Calculated properties

With DFT (r2SCAN), we obtain for intermetallic YScPdGa (Amm2, No. 38) a volume-normalized absorption cross section of a small nanosphere in water (400–700 nm) of 22 μm²/μm³ and a volume-normalized absorption cross section of a small nanosphere in water (700–1350 nm) of 6.1 μm²/μm³.
Calculations on intermetallic Sc₈Cu₂Zn (C2/m, No. 12) with DFT (r2SCAN) yield a nearest-neighbour Cu–Cu distance of 2.64 Å, a distance between the nearest scandium and copper atoms of 2.71 Å and a distance between the nearest scandium and zinc atoms of 2.84 Å.